Computed values

Co4Pd (space group Immm) / EAM (force field) / VRH shear modulus G 54.82 GPa / E_Hill 148.9 GPa
Fe2CoNi (space group P4/mmm) / PET-OMat-S (machine-learned potential) / VRH shear modulus G 57.27 GPa / E_Hill 152.7 GPa / C11 263.3 GPa / C12 43.78 GPa / C13 138.1 GPa / C33 211.0 GPa